Sr₃ScP₃ (P2₁/c, No. 14) by r²SCAN+rVV10 → E(VB) − E(VB−1) 0.00 eV
C₁₂H₁₆Br₂O₂ (P1̄, No. 2) by r²SCAN+rVV10 → E(VB) − E(VB−1) 0.01 eV
6H-ZnSe (P6₃mc, No. 186) by DFT (r2SCAN) → E(VB) − E(VB−1) 0.00 eV
C₁₀H₁₇N₅O₅ (P2₁, No. 4) by r²SCAN+rVV10 → E(VB) − E(VB−1) 0.00 eV
Sr₅Ca₃Te₈ (R3̄m, No. 166) by r²SCAN+rVV10 → E(VB) − E(VB−1) 0.00 eV
TlPbPS₄ (Pnma, No. 62) by r²SCAN+rVV10 → E(VB) − E(VB−1) 0.00 eV
Zn₂(PO₄)F (C2/c, No. 15) by DFT (r2SCAN) → E(VB) − E(VB−1) 0.12 eV
Sr₅Cu₂N₄ (P4/ncc, No. 130) by DFT (r2SCAN) → E(VB) − E(VB−1) 0.00 eV
PbInBrF₂ (P2₁/m, No. 11) by r²SCAN+rVV10 → E(VB) − E(VB−1) 0.22 eV
Rb₂KZrOF₅ (I4mm, No. 107) by DFT (r2SCAN) → E(VB) − E(VB−1) 0.00 eV
FrLiPbS₂ (C2/m, No. 12) by r²SCAN+rVV10 → E(VB) − E(VB−1) 0.19 eV
C₂₀H₁₄N₂O₈ (P1̄, No. 2) by r²SCAN+rVV10 → E(VB) − E(VB−1) 0.24 eV
AgHgCl (Pmn2₁, No. 31) by r²SCAN+rVV10 → E(VB) − E(VB−1) 1.36 eV
GeP₂Se₆ (R3, No. 146) by r²SCAN+rVV10 → E(VB) − E(VB−1) 0.02 eV
Cs₂Cu₂ThSe₄ (C2/m, No. 12) by r²SCAN+rVV10 → E(VB) − E(VB−1) 0.17 eV
AgPtAsS₂ (Cmc2₁, No. 36) by DFT (r2SCAN) → E(VB) − E(VB−1) 0.49 eV
C₂₂H₂₄CdCl₂N₈O₂S₂ (P1̄, No. 2) by r²SCAN+rVV10 → E(VB) − E(VB−1) 0.00 eV
MgZr(SO₄)₃ (R3c, No. 161) by DFT (r2SCAN) → E(VB) − E(VB−1) 0.00 eV
Na₅BiO₅ (C2/m, No. 12) by DFT (r2SCAN) → E(VB) − E(VB−1) 0.00 eV
NaYGeCl₆ (P3̄1c, No. 163) by r²SCAN+rVV10 → E(VB) − E(VB−1) 0.00 eV
KIn(SO4)2 (C2/m) by DFT (r2SCAN) → E(VB) − E(VB−1) 0.09 eV
RbCaICl₂ (P4/mmm, No. 123) by r²SCAN+rVV10 → E(VB) − E(VB−1) 0.00 eV
Rb₂NaSrCl₅ (Cmc2₁, No. 36) by r²SCAN+rVV10 → E(VB) − E(VB−1) 0.00 eV
Na₂C₆O₆S₂Cl₄·2H₂O (P2₁/c, No. 14) by r²SCAN+rVV10 → E(VB) − E(VB−1) 0.35 eV